Simulation summary

We ran r²SCAN+rVV10 on KHfTa16Bi2 (P4mm) and found that its net spin moment is 0.00 μB per atom.
When Mg1 N2 O6 (Pa$\bar{3}$) is calculated with PBEsol, the compression modulus is 39 GPa.
When Ba15EuNi16O32 (Pmm2) is calculated with r²SCAN+U, the volume per atom is 15.6 Å³/atom.
When Cd8 Sb2 Te5 (C2/c) is calculated with r²SCAN+rVV10, the formation enthalpy is -0.35 eV/atom.